We ran optB88-vdW on a 2D form of InGaSSe (P3m1, no. 156) (1L) (remark: doubtful) and found that its CBM depth below vacuum is 4.57 eV.
We ran LDA (VWN) on the (11-20) surface of δ′-NbN (P63/mmc) (8.9 Å film) (remark: doubtful: it includes the strain energy of another functional's geometry) and found that its surface energy σ is 3.12 J/m2.
We ran rVV10 on a sheet of BiSbSe2Te (R3m) (1 layer) and found that its ionisation energy is 5.82 eV.
When Ni_Pt in PtCuAsS2 (Cmc2_1, no. 36) (1 in every 6 substituted) is calculated with PBEsol, the substitution energy E_sub is 0.58 eV.
We ran PBEsol+D3(BJ) on Zn2SSe (P3m1, no. 156) and found that its calculated lowest direct band-gap energy E_dir is 1.469 eV.
When the (010) surface of titania (Pnma, no. 62) (7.4 Å thick film) is calculated with HSE06, the calculated lowest direct band-gap energy E_dir is 5.008 eV. In the lab, bulk TiO2 (anatase, I41/amd) shows a smallest direct gap of 3.5 eV.
When V_S^0 (next to 2 Mo and 1 W) in a sheet of W2MoS6 (simulation box of 27 atoms) is calculated with r2SCAN, the calculated widest gap in the density of states around E_F is 0.980 eV and the calculated energy gap between occupied and unoccupied states is 0.980 eV.
When the (001) surface of ullmannite-type PdSbS (12.5 Å thick film) is calculated with r2SCAN, the CBM depth below vacuum is 4.90 eV.